Computed values

compound; functional; remark; result
La2O3/HfO2-doped ZrO2 glass (8.7 mol% La2O3 and 8.7 mol% HfO2); r²SCAN+rVV10; "a learned potential made the glass; this method failed its lab check; its conductivities tend to be low"; AF thermal conductivity at 600 K 1.08 W/(m K)
In0.94Zn0.06O1.47 glass; r²SCAN+rVV10; a learned potential made the glass; "mean Born charge of In 3.25 e; mean Born charge of O -2.16 e; mean Born charge of Zn 2.16 e"
Hf0.53La0.38Zr0.09OxNy glass (N/(N+O) = 0.36); r²SCAN+rVV10; a learned potential made the glass; "harmonic lattice specific heat CV at 100 K 0.132 J/g·K; harmonic lattice specific heat CV at 150 K 0.187 J/g·K; harmonic lattice specific heat CV at 200 K 0.229 J/g·K; harmonic lattice specific heat CV at 250 K 0.259 J/g·K; harmonic lattice specific heat CV at 300 K 0.280 J/g·K; harmonic lattice specific heat CV at 400 K 0.307 J/g·K"
Sn0.3333O0.6667 glass; r²SCAN+rVV10; "a learned potential made the glass; this method failed its lab check; its conductivities tend to be low"; "Allen–Feldman (AF) thermal conductivity at T = 300 K 0.780 W/(m K); thermal diffusivity at 300 K 0.325 mm²/s"